First-principles data

compound & case & method & remark & doped-to-undoped band velocity ratio at the Fermi surface, corrected for supercell band folding & Fermi-surface spectral weight of the unfolded band [%] & contribution of gallium orbitals to the band on the Fermi surface (FS) [%] & fraction of the band on the replaced host atom prior to doping, at the Fermi surface [%] \\
\hline
Zn2SnO4 (P4122) doped to 1.5×10²¹ cm⁻³ with Ga on the Zn sublattice (6.25% of sites) & dopants: neutral and periodic, site neighbors: 6 O, lattice: undoped r2SCAN, site symmetry: 2, SOC: off & DFT (r2SCAN) & not checked against measurements; another form is close in energy, and other methods may prefer it & 1 & 99 & 1.8 & 1.1 \\